free-standing rutile (P42/mnm) TiO₂(001) slab with 10 cation layers, 2×2 cell, with 4 × (O replaced by 2 F) on each face per 84 Å² cell
functional: PBEsol on r²SCAN+rVV10 geometries
remark: not checked against measurements; these methods wrongly put other TiO2 phases below rutile
energy relative to the bulk rutile (P42/mnm) phase and free HF and H2O at 0 K: -44.6 meV per cation